{"formula": "isolated iridium atom on a free-standing hexagonal BN monolayer with a quadruple vacancy, formed by removing one B atom and the three atoms bonded to it", "case": "adsorption minimum, periodically repeated 68-atom sheet", "xc": "HSE06+rVV10 on r²SCAN+rVV10 geometries", "HOMO energy relative to the vacuum level on the atom's side [eV]": -5.71, "absolute LUMO level on the vacuum scale, atom side [eV]": -3.54}
{"formula": "protonolysis reaction Ti(CH3)Cl3(g) + HCl(g) → TiCl4(g) + CH4(g)", "xc": "PW6B95-D3(BJ)//ωB97X-D3(BJ)", "remark": "the same calculation in ωB97M-V missed its lab check on activation energies", "singlet TS enthalpy relative to isolated reactants (T = 298 K) [kJ/mol]": 50.0}
{"formula": "monoclinic (P21/c) ZrO2 with Y on 6.25% of the cation sites and Ta on 6.25% of the cation sites", "case": "clamped to the polar phase's (001) plane at +2% biaxial strain, in its own lowest orientation, one quasi-random Zr28Y2Ta2O64 cell", "xc": "HSE06 on r²SCAN+rVV10 geometries", "remark": "not checked against measurements", "HOMO energy relative to the polar Pca2_1 film, anion-aligned [eV]": 0.05, "CBM position referenced to the CBM of the polar Pca21 film, using anion alignment [eV]": -0.13}
{"formula": "α-cristobalite SiO2(101) slab with single (Q3) silanols at a coverage of 4.9 nm⁻²", "case": "Mg atom (in Cl3HfMgO; bonded to O, and to 4 O of the surface) of the adsorbed product of the step Mg-O-H* + HfCl4 → Mg-O-HfCl3* + HCl (earlier: MgCp2 binds at O-H and loses Cp as CpH, then H2O replaces the grafted group's Cp with OH, releasing CpH), coverage = 0.61/nm2", "xc": "PBEsol ΔSCF on r²SCAN+rVV10 geometries", "remark": "not checked against measurements; the product may have lower forms", "core-level Mg 2p3/2 binding-energy shift (relative to Mg bonded to 10 C in gaseous MgCp2) [eV]": -0.20}
{"formula": "interstitial H atom near the interface of Al2SiO5 with GaN(0001)", "case": "5.1 Å into the GaN from interface 2, the N face, (000-1), of GaN against Al2SiO5, bonded to 1 Ga + 1 N at charge +1, bonded to 3 Ga at charge -1", "xc": "HSE", "remark": "one site in one model; one charge is only metastable; this method missed its lab check", "trap energy E_T − E_V for the +1/0 transition, with respect to the GaN valence band [eV]": 3.64, "energy from the +1/0 defect transition level up to the GaN CBM [eV]": -0.43, "E(+1/0) − E_V, with E_V of amorphous Al2SiO5 [eV]": 4.59, "CTL (+1/0) depth below the a-Al2SiO5 CBM [eV]": 1.13}
{"formula": "RuO2(101)/PbZr0.5Ti0.5O3(001)/RuO2(101) capacitor (P4mm film, O-terminated electrodes) under short-circuit conditions", "case": "11 cation planes thick, ending in PbO, ordered alloy, rutile RuO2 strained to fit the film, single domain", "xc": "RPBE on r²SCAN+rVV10 geometries", "remark": "the same calculation in HSE06 missed its lab check; the electrode is strained by up to 5.5%; an interface reacted", "n-type Schottky barrier with polarisation pointing away from the interface [eV]": 1.64, "conduction-band offset from the electrode Fermi level (P toward the interface) [eV]": 0.87, "hole Schottky barrier height with polarization pointing away from the interface [eV]": 0.86, "hole barrier Φ_h at the interface with positive bound polarization charge [eV]": 1.63}
{"formula": "elementary step CH3NCH* + O* → CH3NC* + OH* on Mo(111)", "xc": "r²SCAN+rVV10//rev-vdW-DF2", "remark": "the same calculation in rev-vdW-DF2 missed its lab check", "ΔE‡ from the separately adsorbed reactants [eV]": 0.84}
{"formula": "TiAl3", "sg": "I4/mmm", "case": "In migration by the vacancy mechanism, on Al's site, paired with a vacancy of Al", "xc": "RPBE on r²SCAN geometries", "remark": "not checked against measurements", "solute–vacancy binding energy (positive = attractive) [eV]": 0.18}
{"formula": "bulk InAs (F-43m) in which 3.12% of the arsenic sites are occupied by silicon (impurity density 5.6×10²⁰ cm⁻³)", "case": "periodic doping, neutral charge state, lattice vectors held at pristine r2SCAN+rVV10 values, SOC off", "xc": "r²SCAN", "remark": "not checked against measurements", "valence band maximum relative to the Fermi level in the undoped crystal with the same hole density and a uniform neutralising background [eV]": 0.181}
{"formula": "the aqueous half-reaction [Cr(OH)2(H2O)4]⁺ + e⁻ ⇌ [Cr(OH)2(H2O)3] + H2O", "xc": "PBE0-D3(BJ)/SMD//B3LYP-D4 with no outer waters and a literature proton hydration energy", "remark": "the same calculation in ωB97M-V/SMD missed its lab check; the method's mean absolute error on like measurements is 0.38 V", "E°_red (vs. SHE) [V]": -0.81}
{"formula": "the reaction RhCl3* + SiCl3* → RhCl2* + SiCl4* on Si-terminated MnP-type RhSi(011) (axes b < a < c)", "xc": "optB88-vdW//rev-vdW-DF2", "remark": "this method puts whole depositions too far uphill", "Δ_rE for separately adsorbed species [eV]": 0.50}
{"formula": "amorphous Ga2O3", "case": "one H2 molecule, at one cell's bottleneck, in a ring of 4 Ga and 4 O atoms, centred 1.56 Å from the nearest atom of the undisturbed glass, closest contact H to O 1.94 Å", "xc": "r²SCAN on r²SCAN+rVV10 geometries", "remark": "not checked against measurements; a learned potential made the glass; for the intact gas, which may also react with the glass", "gas permeation barrier, taken as the maximum insertion energy along the easiest path through the glass with respect to the free gas [eV]": 1.97, "E_TS − E_min for diffusion (TS: highest point of the easiest path through the glass, min: lowest-energy site) [eV]": 1.81}
{"formula": "tBuCOOH adsorbed on bare Co(0001)", "case": "undissociated, 1.19 molecules/nm²", "xc": "vdW-DF2", "remark": "the same calculation in r2SCAN+rVV10 missed its lab check", "binding energy to the surface (negative if bound) [eV]": -0.59}
{"formula": "InGaZnO4 (amorphous)", "case": "O atom (bonded to 1 In and 2 Ga; 2.93 Å from the defect) at an O vacancy holding two H (charge +2; as one H on metal and a hydroxyl; the missing O was bonded to 3 In; nearest metals In at 2.0 Å, In at 2.1 Å, In at 2.3 Å, Zn at 3.1 Å and In at 3.2 Å)", "xc": "LAK on r²SCAN geometries", "remark": "such values missed their lab check; a learned potential made the glass", "NQCC C_Q for ¹⁷O [MHz]": 5.32}
{"formula": "β-Si3N4", "sg": "P63/m", "case": "B on Si's site, charge 0, Cs symmetry", "xc": "PBEsol at r²SCAN's lattice", "mean bond length d_B–N from the defect B to its 3 nearest N atoms (84-atom host supercell, 1×1×1 k-mesh) [Å]": 1.596}
{"formula": "gas-phase reaction TiCp2(OiPr)2 → TiCp2(OH)(OiPr) + propene", "xc": "PBE0-D3(BJ)", "absolute value of the TS imaginary frequency [cm^-1]": 1146, "length of the C-H bond being cleaved at the first-order saddle point [Å]": 1.636, "length of the O-C bond being cleaved at the first-order saddle point [Å]": 1.610, "interatomic distance between oxygen and hydrogen in the transition state, for the bond that forms [Å]": 1.089}
{"formula": "Cl-terminated Si(100)-(2×1) (one Cl per dimer atom)", "case": "etch step (*Si)2(*SiCl)Si• + FNO(g) → (*Si)2(*SiCl)SiF + NO(g) (the dangling bond taking F from FNO), lateral cell size: 1.18 nm²", "xc": "HSE06-D3(BJ)//r²SCAN+rVV10", "remark": "its k-points omit Γ, so the gap may be too wide", "computed E_gap (thin slab, incl. surface states, before reaction) [eV]": 1.48, "position of the slab's highest filled level prior to reaction, with the vacuum level set to zero [eV]": -6.32, "pre-reaction lowest unoccupied energy level of the slab with respect to vacuum [eV]": -4.84, "computed electronic gap of the thin product slab (surface states included, no gas-phase products present) [eV]": 1.95, "highest occupied energy level of the slab relative to vacuum after the reaction step and removal of any gaseous product [eV]": -6.61, "vacuum-aligned lowest unoccupied level of the product slab, free of gaseous products [eV]": -4.66}
{"formula": "rutile TiO2 with 2 Sc for Ti and 1 O vacancy in 16 formula units", "case": "lowest arrangement found, stress-free, space group P1, the ideal rutile cell's axes a ≤ b", "xc": "GGA-PBEsol", "remark": "not checked against measurements; the rutile cell can't hold a distortion that may lower it", "lattice parameter a [Å]": 4.616, "length of lattice vector b [Å]": 4.625, "cell length c [Å]": 2.988, "formula-unit volume [Å^3]": 31.88, "largest absolute difference between a cell angle and 90° [degrees]": 2.0}
{"formula": "TiO2 in the rutile structure with Ca on 1 of the Ti sites and 1 O site left vacant in 12 formula units", "case": "lowest-energy ordering sampled, stress-free Pm structure", "xc": "HSE06 on r²SCAN+rVV10 geometries", "remark": "not checked against measurements; the rutile cell is partly reconstructed; the rutile cell can't hold a distortion that may lower it", "computed electronic band gap [eV]": 3.62}
{"formula": "gas-phase dissociation MnMe(CO)2⁻ → Mn(CO)2 + CH3⁻", "xc": "ωB97M-V//ωB97X-D3(BJ)", "remark": "not checked against measurements; spin-contaminated", "ΔE of dissociation at 0 K [eV]": 3.59}
{"formula": "atomic bromine overlayer on the Mo/Si-terminated tetragonal MoSi2(110) surface", "case": "periodic surface cell of 1.25 square nanometres", "xc": "RPBE//rev-vdW-DF2", "remark": "not checked against measurements", "average formation energy per adsorbate with respect to Br2 gas, 0.8 adsorbates/nm² [eV]": -1.68, "average formation energy per adsorbate with respect to Br2 gas, 3.2 adsorbates/nm² [eV]": -1.55, "average formation energy per adsorbate with respect to Br2 gas, 5.6 adsorbates/nm² [eV]": -1.48, "average formation energy per adsorbate with respect to Br2 gas, 6.4 adsorbates/nm² [eV]": -1.34, "average formation energy per adsorbate with respect to Br2 gas, 7.2 adsorbates/nm² [eV]": -1.20}
{"formula": "polar orthorhombic (Pca21) ZrO2 with La on 6.25% of the cation sites, Ti on 3.12% of the cation sites and compensating vacancies on 1.56% of the O sites", "case": "stress-free, one quasi-random Zr29La2TiO63 cell", "xc": "r²SCAN+rVV10", "remark": "not checked against measurements", "lattice parameter a [Å]": 5.291, "unit-cell dimension along the b axis [Å]": 5.082, "c-axis length [Å]": 5.119}
{"formula": "gaseous SiMe2(NEtMe)⁻", "case": "singlet, anion of: (ethylmethylamido)dimethylsilicon", "xc": "ωB97X-D3(BJ)", "shortest centre–ligand Si–C bond distance [Å]": 1.946, "max. central atom-ligand distance d(Si-C) [Å]": 1.956, "R_Si–N [Å]": 1.825, "θ(C–Si–C) [degrees]": 96, "smallest C–Si–N valence angle [degrees]": 100, "∠(C–Si–N)_max [degrees]": 102}
{"formula": "monoclinic ZrO2", "sg": "P21/c, No. 14", "case": "H–O defect pair (H(i)–O(i)), most stable configuration of each charge state", "xc": "r²SCAN", "remark": "not checked against measurements", "E(+/-) - E_VBM [eV]": 1.28, "pressure coefficient of ε(+1/-1) − E_V [meV/GPa]": 11, "pressure coefficient of the depth of the (+1/-1) charge transition level below the conduction band edge [meV/GPa]": -10}
{"formula": "the gas-phase dissociative ionization e⁻ + Nb(NtBu)F3 → Nb(NtBu)F2 + F⁺ + 2 e⁻", "xc": "B2GP-PLYP-D3(BJ)//ωB97X-D3(BJ)", "remark": "not checked against measurements", "thermodynamic energy threshold E_thr at 0 K [eV]": 23.58}
{"formula": "reaction RuF* → Ru* + F* on Ru(0001) precovered with 7.9 SiF per nm²", "case": "periodic surface cell of 1.02 square nanometres", "xc": "r²SCAN+rVV10//rev-vdW-DF2", "remark": "the same calculation in rev-vdW-DF2 missed its lab check on clean surfaces' barriers; the layer rearranges into a lower form than its reference; the layer has a lower arrangement that the search missed; the barrier may be too high, as the path starts above the reactants' lowest state; counts from the reactant's rearranged layer; the top may be too high, as its layer is in a higher form than the reactant's; the search may have missed a lower arrangement of the layer; a lower path, on which other bonds change too, may exist", "barrier height from the adsorbed reactant to the transition state [eV]": 1.91}
{"formula": "Ag_6 on bare Ge(100)-p(2×2) featuring buckled surface dimers, no passivation", "case": "putative global minimum, unreacted with the surface", "xc": "r²SCAN+rVV10", "remark": "this method missed its lab check; may include a change of the surface itself; an atom lies within the surface", "detachment energy of one atom to an isolated adatom [eV]": 0.47}
{"formula": "bare W(110) surface", "case": "reaction MoF6 → MoF5* + F* at a full inhibitor layer of acetylacetone (enol) (bound by Hacac → C5H7O2* + ½ H2; 2.7 per nm²), less one molecule per cell,, 1.48 nm² periodic slab model", "xc": "r²SCAN+rVV10", "remark": "not checked against measurements; from a constrained structure, not a true saddle", "saddle-point energy relative to the isolated reactants [eV]": -4.48, "transition-state destabilization by the inhibitor (positive if raised), inhibited minus uninhibited surface at their respective best sites [eV]": -1.24}
{"formula": "gas-phase reaction MoH2Cp2 → MoHCp2 + H", "xc": "a collision-limit estimate on r²SCAN-D4//PBE0-D3(BJ) with Lindemann falloff", "remark": "not checked against measurements", "decadic logarithm of the maximum rate coefficient in s⁻¹ at 300 °C in 100 Pa of N2": -8.1}
{"formula": "Ge–Si oxidation by H2O2(aq) in SiGe modeled as the GeH(SiH3)(OH)-SiH3 cluster", "case": "1 M etchant, +3 explicit H2O, multi-step oxidation", "xc": "r²SCAN-D4/SMD//B3LYP-D4", "remark": "this method missed its lab check", "Gibbs free energy of the reactant complex relative to the separated reactants at 25 °C [kJ/mol]": 13.5, "ΔG‡(TS1) relative to separated reactants (Si–O formation + 2 H transfers, 25 °C) [kJ/mol]": 63.6, "G_rel of the first intermediate (uncleaved bond) at 25 °C, referenced to the free reactants [kJ/mol]": 57.5, "G(TS2) − G(separated reactants) for the Ge–Si bond-breaking step at 25 °C [kJ/mol]": 69.1, "relative Gibbs free energy of intermediate 2 at 25 °C (bond broken and not replaced, separated reactants = 0) [kJ/mol]": 50.9, "Gibbs energy of the third transition state relative to the separated reactants (Ge-O forms and O-O breaks, 25 °C) [kJ/mol]": 61.5}
{"formula": "isolated system of one neutral lithium atom and one neutral antimony atom", "case": "lowest unrestricted SCF solution located", "xc": "scalar-relativistic r²SCAN", "twice the total spin projection (2S_z) at 0.35 Å": 0.00, "twice the total spin projection (2S_z) at 0.4 Å": 0.00, "twice the total spin projection (2S_z) at 0.45 Å": 0.00, "twice the total spin projection (2S_z) at 0.5 Å": 0.00, "twice the total spin projection (2S_z) at 0.6 Å": 0.00, "twice the total spin projection (2S_z) at 0.7 Å": 0.00}
{"formula": "the reaction CHC* → CH* + C* on N-terminated ε-TaN(10-11)", "xc": "harmonic transition-state theory on RPBE//rev-vdW-DF2", "log10 of the forward rate constant in s⁻¹ at 200 °C": -11.3, "log10 of the forward rate constant in s⁻¹ at 300 °C": -7.0, "log10 of the forward rate constant in s⁻¹ at 400 °C": -3.9, "log10 of the backward rate constant in site⁻¹ s⁻¹ at 300 °C and unit coverages": -7.8}